Simulation summary

formula & symmetry & system & theory & remark & highest zone-center phonon frequency [cm⁻¹] \\
\hline
Na2Li4UO6 & P-3m1 & - & PBEsol+U+D3(BJ) & without LO-TO splitting & 761 \\
Co2Ru2GeSi & P4mm & - & SevenNet-l3i5 (machine-learned potential) & without LO-TO splitting & 500 \\
Li2MgI4 & Cmmm & - & PET-OMat-S (machine-learned potential) & without LO-TO splitting & 279 \\
Rh2AgGe & Fm-3m & - & DFT-PBEsol & without LO-TO splitting & 224 \\
Cu2HgGeSeTe3 & Cm & - & MACE-MPA-0 (machine-learned potential) & without LO-TO splitting & 206 \\
NdGeSi & Cmcm & - & MACE-MPA-0 (machine-learned potential) & without LO-TO splitting & 422 \\
Sn2Si11C & Imm2 & - & PET-OMat-S (machine-learned potential) & without LO-TO splitting & 515 \\
ZrPt5Co2 & I4/mmm & - & SevenNet-l3i5 (machine-learned potential) & without LO-TO splitting & 248 \\
Mn3AlTe6 & Pm & - & SevenNet-0 (machine-learned potential) & without LO-TO splitting & 307 \\
Zn4SSeTe2 & I-42m & - & PET-MAD-S 1.6 (machine-learned potential) & without LO-TO splitting & 273 \\
Sc4Sb2PS & P4/mmm & - & DFT-PBEsol & without LO-TO splitting & 297 \\
C7H12Cl6N6O6 & C2 & - & PET-OMat-S+D3(BJ) (machine-learned potential) & without LO-TO splitting & 3686 \\
Ta2PtSi2 & Immm & - & PET-OMat-S (machine-learned potential) & without LO-TO splitting & 513 \\
B2PAs & P3m1 & (0001) in-plane biaxial strain of -2.4% & DFT-PBEsol & without LO-TO splitting & 795 \\
Mg4Nb2O9 & P3 & - & MACE-MPA-0 (machine-learned potential) & without LO-TO splitting & 814 \\
Sn6Si3C & I-4m2 & - & PET-OMat-S (machine-learned potential) & without LO-TO splitting & 414 \\
FrKNaP & P-3m1 & - & DFT-PBEsol & without LO-TO splitting & 192 \\
Zr2Ni2Cu & C2/c & - & DFT-PBEsol & without LO-TO splitting & 290 \\
ScAg2SbS4 & P2/m & - & PET-MAD-S 1.6+D3(BJ) (machine-learned potential) & without LO-TO splitting & 283 \\
BaLa5S8 & I-4 & - & DFT-PBEsol & without LO-TO splitting & 271 \\
Sb2CuCS2 & P3m1 & - & hybrid DFT (HSE06) & without LO-TO splitting & 374 \\
C6H14O5 & C2 & at 3 GPa & r²SCAN+D3(BJ) & without LO-TO splitting & 3332 \\
Sc2In3YP6 & P3m1 & - & MACE-MPA-0 (machine-learned potential) & without LO-TO splitting & 294 \\
La2GaAl2Sb & P-6m2 & - & PET-MAD-S 1.6 (machine-learned potential) & without LO-TO splitting & 316 \\
Cs2Ge2Se5 & P2_1/c & - & MACE-MPA-0 (machine-learned potential) & without LO-TO splitting & 302 \\
Fe3Co3PdNi5 & Pmm2 & - & EAM (force field) & without LO-TO splitting & 302 \\
CoAu7 & Fm-3m & - & DFT-PBEsol & not the ground state; without LO-TO splitting & 170 \\
UTi2 & Fd-3m & - & DFT (r2SCAN) & without LO-TO splitting & 289 \\
Hf2NbSb & P4/mmm & - & DFT-PBEsol & without LO-TO splitting & 205 \\
PbFCl-type BaFI & - & - & WC & without LO-TO splitting & 245 \\
Rb2MgCaF6 & Fm-3m & - & DFT-PBEsol & without LO-TO splitting & 470 \\
Fe5Pt4Ni & P4/mmm & - & PET-OMat-S (machine-learned potential) & without LO-TO splitting & 288 \\